DFT results

| formula | space group | system | theory | remark | result |
|---|---|---|---|---|---|
| slip-type basal fault I2 on (0001) in a random hcp Ti0.5Zr0.5 alloy | - | no segregation | r2SCAN | this method probably overstates the magnetism; rough | fault-normal expansion 0.05 angstrom |
| GaAs (gallium arsenide) | F-43m | (111) CTB, rotational twin, 2% biaxial compressive strain in-plane | r2SCAN | - | expansion normal to the fault plane 0.01 angstrom; electron potential-energy step across the fault, towards the cation face -0.007 eV |
| TiSi2 (titanium disilicide) | P6222 | (0001) stacking fault, fault vector 1/6[2-1-10] | r2SCAN | rough | expansion normal to the fault plane -0.04 angstrom |
| the I2 stacking fault on (0001) in a random wurtzite Ga0.25In0.75N alloy | - | without segregation | r2SCAN | - | fault-normal expansion 0.031 angstrom |
| SiC (silicon carbide) | F-43m | (111) nanotwin three interplanar spacings thick, both boundaries taken together | r2SCAN | - | expansion normal to the fault plane 0.015 angstrom; electron potential-energy step across the fault, towards the cation face 0.253 eV |
| TaC | Fm-3m | coherent twin boundary through the anions on (111) | r2SCAN | rough | expansion normal to the fault plane 0.16 angstrom |
| ZnSe (zinc selenide) | F-43m | (111) CTB, rotation twin, stretched equally by 2% along both in-plane directions | r2SCAN | - | expansion normal to the fault plane 0.015 angstrom; electron potential-energy step across the fault, towards the cation face 0.016 eV |
| C | Fd-3m | intrinsic stacking fault on (111), under 3% compressive strain along the plane's normal, counting the work against that constant stress | r2SCAN | - | expansion normal to the fault plane 0.066 angstrom |
| ZnS (zinc sulfide) | F-43m | (110) APB, after in-plane rigid-body translation from the ideal structure, hole concentration 2×10²⁰ cm⁻³ | r2SCAN | - | expansion normal to the fault plane 0.125 angstrom |
| Hf (hafnium) | P63/mmc | (0001) intrinsic stacking fault with ...ABABCACA... stacking | r2SCAN | rough | expansion normal to the fault plane 0.10 angstrom |
| CuAu | P4/mmm | coherent twin boundary on (111) | r2SCAN | rough | expansion normal to the fault plane 0.01 angstrom |
| Ru (ruthenium) | P63/mmc | (0001) intrinsic stacking fault with ...ABABCACA... stacking, ε_zz = +3% (z ∥ plane normal), enthalpy at the corresponding fixed σ_zz | r2SCAN | rough | expansion normal to the fault plane 0.09 angstrom |
| the midpoint of the slip by 1/2[1-11] on (110) in a random bcc W0.833Ti0.167 alloy | - | without segregation | r2SCAN | rough | fault-normal expansion 0.18 angstrom |
| GaSb | F-43m | extrinsic stacking fault on (111) | r2SCAN | - | expansion normal to the fault plane 0.024 angstrom; electron potential-energy step across the fault, towards the cation face -0.017 eV |
| TiAl (titanium aluminide) | P4/mmm | superlattice intrinsic stacking fault (SISF) on (111), offset by 1/6[11-2], ε_⊥ = 3% (tensile), with the work term at fixed normal stress | r2SCAN | rough | expansion normal to the fault plane 0.00 angstrom |
| AlN (aluminum nitride) | P63mc | (0001) intrinsic stacking fault with ...ABABCACA... stacking, p-type, carrier concentration 10×10²⁰ cm⁻³ | r2SCAN | - | expansion normal to the fault plane 0.075 angstrom |